First-principles data

Mg4TeSe3 in R3m, at 300 K
functional: r²SCAN+rVV10
frequency at which the normalised accumulated lattice thermal conductivity reaches 50%: 50 cm-1
frequency at which the normalised accumulated lattice thermal conductivity reaches 90%: 95 cm-1

AlRuFeNb in #216, for T = 600 K
functional: r2SCAN meta-GGA
frequency at which the normalised accumulated lattice thermal conductivity reaches 50%: 133 cm-1
frequency at which the normalised accumulated lattice thermal conductivity reaches 90%: 246 cm-1

MgSb4Te7 in P-3m1, at 300 K
functional: r²SCAN+rVV10
frequency at which the normalised accumulated lattice thermal conductivity reaches 50%: 36 cm-1
frequency at which the normalised accumulated lattice thermal conductivity reaches 90%: 95 cm-1

Ir3Ge7 in #229, for T = 300 K
functional: r2SCAN meta-GGA
frequency at which the normalised accumulated lattice thermal conductivity reaches 50%: 54 cm-1
frequency at which the normalised accumulated lattice thermal conductivity reaches 90%: 119 cm-1

Sc2O2Se in #194, for T = 300 K
functional: r2SCAN meta-GGA
frequency at which the normalised accumulated lattice thermal conductivity reaches 50%: 111 cm-1
frequency at which the normalised accumulated lattice thermal conductivity reaches 90%: 232 cm-1

W2HoLiO8 in #13, for T = 300 K
functional: r2SCAN meta-GGA
frequency at which the normalised accumulated lattice thermal conductivity reaches 50%: 67 cm-1
frequency at which the normalised accumulated lattice thermal conductivity reaches 90%: 490 cm-1

Cd4OF6 in #137, for T = 300 K
functional: r2SCAN meta-GGA
frequency at which the normalised accumulated lattice thermal conductivity reaches 50%: 42 cm-1
frequency at which the normalised accumulated lattice thermal conductivity reaches 90%: 124 cm-1

SnPtSe in #29, for T = 300 K
functional: r2SCAN meta-GGA
frequency at which the normalised accumulated lattice thermal conductivity reaches 50%: 46 cm-1
frequency at which the normalised accumulated lattice thermal conductivity reaches 90%: 86 cm-1